Calculated properties

- the aqueous oxidation of the Al-N bond of Al(OH)2(H2O)-NH2 (a cluster model of AlN) by Br2, 3 further explicit waters, etchant at 1 mol/L, multistep oxidation: r2SCAN-D4/SMD//B3LYP-D4 (remark: this method missed its lab check; includes the metal's uptake of water; the metal may hold too few waters) Gibbs energy of the reactant complex relative to the separated reactants (25 °C) 12.7 kJ/mol, Gibbs energy of the first transition state relative to the separated reactants (N-Br forms, 25 °C) 93.7 kJ/mol, Gibbs energy of the first intermediate relative to the separated reactants (with the bond whole and no new group other than water on the metal, 25 °C) 9.0 kJ/mol, Gibbs energy of the second intermediate relative to the separated reactants (with the bond whole and no new group other than water on the metal after the oxidant has split, 25 °C) 9.3 kJ/mol, Gibbs energy of the product complex relative to the separated reactants (25 °C) 3.4 kJ/mol
- the aqueous oxidation of the Si-Si bond of Si(OH)-Si at a corner of a ten-atom cage cut from silicon and capped with H, as on a (111) face (a cluster model of silicon) by H2O2 with HF, 3 further explicit waters, etchant at 1 mol/L, its parts already together, multistep oxidation: r2SCAN-D4/SMD//B3LYP-D4 (remark: this method missed its lab check) Gibbs energy of the reactant complex relative to the separated reactants (25 °C) 14.6 kJ/mol, Gibbs energy of the first transition state relative to the separated reactants (Si-O forms and 3 H transfers, 25 °C) 82.2 kJ/mol, Gibbs energy of the intermediate relative to the separated reactants (adduct, 25 °C) 76.3 kJ/mol, Gibbs energy of the second transition state relative to the separated reactants (Si-O forms, Si-Si breaks, O-O breaks and 3 H transfers, 25 °C) 67.2 kJ/mol, Gibbs energy of the product complex relative to the separated reactants (25 °C) -478.0 kJ/mol
- the aqueous oxidation of the Si-Si bond of SiF2-Si on an edge of a ten-atom cage cut from silicon and capped with H, as on a (100) face (a cluster model of silicon) by H2O2 with HF, 3 further explicit waters, etchant at 1 mol/L, its parts already together, multistep oxidation: ωB97M-V/C-PCM//B3LYP-D4 (remark: this method missed its lab check) Gibbs energy of the reactant complex relative to the separated reactants (25 °C) 31.5 kJ/mol, Gibbs energy of the intermediate relative to the separated reactants (adduct, 25 °C) 54.1 kJ/mol, Gibbs energy of the second transition state relative to the separated reactants (Si-O forms, Si-Si breaks, O-O breaks and H transfer, 25 °C) 72.5 kJ/mol, Gibbs energy of the product complex relative to the separated reactants (25 °C) -505.8 kJ/mol
- the aqueous oxidation of the Si-Si bond of Si(OH)3-Si(SiH3)2GeH3 (a cluster model of SiGe) by HO2⁻, 3 further explicit waters, etchant at 1 mol/L, multistep oxidation: LC-ωPBE-D3(BJ)/SMD//B3LYP-D4 (remark: this method missed its lab check) Gibbs energy of the reactant complex relative to the separated reactants (25 °C) -16.1 kJ/mol, Gibbs energy of the first transition state relative to the separated reactants (Si-O forms, 25 °C) 25.6 kJ/mol, Gibbs energy of the intermediate relative to the separated reactants (adduct, 25 °C) 1.6 kJ/mol, Gibbs energy of the second transition state relative to the separated reactants (Si-O forms, Si-Si breaks, O-O breaks and 2 H transfers, 25 °C) 52.3 kJ/mol, Gibbs energy of the product complex relative to the separated reactants (25 °C) -514.7 kJ/mol
- aqueous cleavage of the Si-O bond of Si(OH)2-O in the ring Si(OH)2O(SiH2O)2 (a cluster model of strained SiO2) by two HF, 3 extra explicit H2O, [preassociated etchant] = 1 M, associative mechanism: r2SCAN-D4/SMD//B3LYP-D4 (remark: this method missed its lab check) Gibbs energy of the reactant complex relative to the separated reactants (25 °C) 15.8 kJ/mol, Gibbs energy of the first transition state relative to the separated reactants (Si-F forms, 25 °C) 48.7 kJ/mol, Gibbs energy of the intermediate relative to the separated reactants (adduct, 25 °C) 33.3 kJ/mol, Gibbs energy of the second transition state relative to the separated reactants (Si-O breaks and 3 H transfers, 25 °C) 40.6 kJ/mol, Gibbs energy of the product complex relative to the separated reactants (25 °C) -5.9 kJ/mol
- aqueous cleavage of the Si-Ge bond of Si(OH)2-Ge on an edge of a ten-atom cage cut from silicon and capped with H, as on a (100) face, with Si elsewhere (a cluster model of SiGe) by water, associative pathway in pure water, 3 extra explicit H2O: r2SCAN-D4/SMD//B3LYP-D4 (remark: this method missed its lab check) Gibbs energy of the reactant complex relative to the separated reactants (25 °C) 1.5 kJ/mol, Gibbs energy of the first transition state relative to the separated reactants (Si-O forms, 25 °C) 46.9 kJ/mol, Gibbs energy of the first intermediate relative to the separated reactants (adduct, 25 °C) 39.6 kJ/mol, Gibbs energy of the second transition state relative to the separated reactants (Si-Ge breaks and H transfer, 25 °C) 40.5 kJ/mol, Gibbs energy of the second intermediate relative to the separated reactants (with the bond broken and a new group on the center, 25 °C) 32.7 kJ/mol, Gibbs energy of the third transition state relative to the separated reactants (2 H transfers, 25 °C) 29.1 kJ/mol
- SiF2-NH Si-N bond of the silicon nitride model ring SiF2NH(SiH2NH) broken by HF with H3O⁺ in water, 3 extra explicit H2O, [preassociated etchant] = 1 M, associative mechanism: r2SCAN-D4/SMD//B3LYP-D4 (remark: this method missed its lab check) Gibbs energy of the reactant complex relative to the separated reactants (25 °C) 29.5 kJ/mol, Gibbs energy of the first intermediate relative to the separated reactants (adduct, 25 °C) -82.1 kJ/mol, Gibbs energy of the second intermediate relative to the separated reactants (adduct, 25 °C) -80.4 kJ/mol, Gibbs energy of the product complex relative to the separated reactants (25 °C) -144.2 kJ/mol
- Al-O bond-breaking reaction in wet etching of Al silicate by aqueous HBr (cluster model Al(OH)2(H2O)-OSi(OH)3), via initial addition of the incoming ligand to the metal, 1 M etchant as a preformed complex, 3 added explicit waters: PBE0-D3(BJ)/SMD//B3LYP-D4 (remark: this method missed its lab check; includes the metal's uptake of water; the metal may hold too few waters; forms with a further bridge, which can be much lower, were left out) Gibbs energy of the reactant complex relative to the separated reactants (25 °C) -27.7 kJ/mol
- aqueous-phase Al–O bond scission by HF + H3O⁺ in the Al2O3 model cluster AlCl2(H2O)-OAl(OH)2(H2O), via initial addition of the incoming ligand to the metal, 1 M etchant as a preformed complex, 3 added explicit waters: ωB97M-V/C-PCM//B3LYP-D4 (remark: this method missed its lab check; includes the metal's uptake of water; the metal may hold too few waters; forms with a further bridge, which can be much lower, were left out) Gibbs energy of the reactant complex relative to the separated reactants (25 °C) -105.3 kJ/mol, Gibbs energy of the first transition state relative to the separated reactants (Al-F forms and H transfer, 25 °C) -60.5 kJ/mol, Gibbs energy of the intermediate relative to the separated reactants (with the bond whole and a new group other than water on the metal, 25 °C) -133.6 kJ/mol, Gibbs energy of the second transition state relative to the separated reactants (Al-O breaks, 25 °C) -84.4 kJ/mol, Gibbs energy of the product complex relative to the separated reactants (25 °C) -88.3 kJ/mol
- reaction in which OH⁻ cleaves the B–O bond of the borosilicate glass model fragment B(OH)2-OSi(OH)3 in an aqueous medium, 4 additional explicit water molecules, 1 M etchant, associative mechanism: PBE0-D3(BJ)/SMD//B3LYP-D4 (remark: this method missed its lab check) Gibbs energy of the reactant complex relative to the separated reactants (25 °C) -30.5 kJ/mol, Gibbs energy of the first transition state relative to the separated reactants (B-O forms and H transfer, 25 °C) 7.7 kJ/mol, Gibbs energy of the intermediate relative to the separated reactants (adduct, 25 °C) -31.1 kJ/mol, Gibbs energy of the second transition state relative to the separated reactants (B-O breaks, 25 °C) 10.9 kJ/mol, Gibbs energy of the product complex relative to the separated reactants (25 °C) -26.9 kJ/mol
- aqueous oxidation of an edge Si(OH)F-Si linkage in an H-terminated 10-atom Si cluster that represents the (100) surface, by H2O2 in the presence of NH3, 3 extra explicit H2O, preassociated etchant at 1 mol/L, multistep oxidation: PBE0-D3(BJ)/SMD//B3LYP-D4 (remark: this method missed its lab check) Gibbs energy of the reactant complex relative to the separated reactants (25 °C) -0.8 kJ/mol, Gibbs energy of the first transition state relative to the separated reactants (Si-O forms and H transfer, 25 °C) 45.4 kJ/mol, Gibbs energy of the intermediate relative to the separated reactants (adduct, 25 °C) 7.6 kJ/mol, Gibbs energy of the second transition state relative to the separated reactants (Si-O forms, Si-Si breaks, O-O breaks and H transfer, 25 °C) 12.7 kJ/mol, Gibbs energy of the product complex relative to the separated reactants (25 °C) -498.8 kJ/mol
- aqueous-phase Ge–O bond scission by HF + H3O⁺ in the SiGe model cluster Ge(SiH3)3-OH, 3 extra explicit H2O, [preassociated etchant] = 1 M, associative mechanism: ωB97M-V/SMD//B3LYP-D4 (remark: this method missed its lab check) Gibbs energy of the reactant complex relative to the separated reactants (25 °C) 6.8 kJ/mol, Gibbs energy of the intermediate relative to the separated reactants (adduct, 25 °C) 6.9 kJ/mol, Gibbs energy of the product complex relative to the separated reactants (25 °C) 0.0 kJ/mol
- Si nitride Si-N bond cleavage by H2PO4⁻ (Si(OH)3-NHSi(OH)3 cluster, aqueous phase), 3 additional explicit water molecules, 1 M etchant, associative mechanism: ωB97M-V/C-PCM//B3LYP-D4 (remark: this method missed its lab check) Gibbs energy of the reactant complex relative to the separated reactants (25 °C) -21.3 kJ/mol, Gibbs energy of the first transition state relative to the separated reactants (Si-O forms, 25 °C) 44.6 kJ/mol, Gibbs energy of the intermediate relative to the separated reactants (adduct, 25 °C) -9.3 kJ/mol, Gibbs energy of the second transition state relative to the separated reactants (Si-N breaks, 25 °C) -4.2 kJ/mol, Gibbs energy of the product complex relative to the separated reactants (25 °C) -52.4 kJ/mol
- Si-O bond-breaking step in wet etching of low-k SiCOH (modeled by the Si(CH3)(OH)2-OSiH3 cluster) by aqueous OH⁻, 2 additional explicit water molecules, 1 M etchant, associative mechanism: ωB97M-V/C-PCM//B3LYP-D4 (remark: this method missed its lab check) Gibbs energy of the reactant complex relative to the separated reactants (25 °C) -21.5 kJ/mol, Gibbs energy of the first transition state relative to the separated reactants (Si-O forms, 25 °C) 26.3 kJ/mol, Gibbs energy of the intermediate relative to the separated reactants (adduct, 25 °C) 8.1 kJ/mol, Gibbs energy of the second transition state relative to the separated reactants (Si-O breaks, 25 °C) 19.6 kJ/mol, Gibbs energy of the product complex relative to the separated reactants (25 °C) -35.1 kJ/mol
- the aqueous cleavage of the Ta-O bond of TaO(OH)2-OTaO(OH)2 (a cluster model of Ta2O5) by acid hydrolysis with H3O⁺, 3 further explicit waters, etchant at 1 mol/L, hydrolysis: LC-ωPBE-D3(BJ)/SMD//B3LYP-D4 (remark: this method missed its lab check; includes the metal's uptake of water; the metal may hold too few waters; forms with a further bridge, which can be much lower, were left out) Gibbs energy of the reactant complex relative to the separated reactants (25 °C) -100.7 kJ/mol, Gibbs energy of the transition state relative to the separated reactants (Ta-O breaks, 25 °C) -31.7 kJ/mol, Gibbs energy of the product complex relative to the separated reactants (25 °C) -43.0 kJ/mol
- breaking of the Si-O bond in a cluster model of SiO2, SiF3-OSi(OH)3, on reaction with HF in the aqueous phase, 1 extra explicit H2O, etchant concentration 1 mol/L, stepwise via adduct: DLPNO-CCSD(T)/CBS//B3LYP-D4 plus ωB97M-V/SMD solvation (remark: this method missed its lab check) Gibbs energy of the reactant complex relative to the separated reactants (25 °C) 28.0 kJ/mol, Gibbs energy of the first transition state relative to the separated reactants (Si-F forms and H transfer, 25 °C) 43.2 kJ/mol, Gibbs energy of the first intermediate relative to the separated reactants (adduct, 25 °C) 31.5 kJ/mol, Gibbs energy of the second transition state relative to the separated reactants (H transfer, 25 °C) 36.5 kJ/mol, Gibbs energy of the product complex relative to the separated reactants (25 °C) 36.0 kJ/mol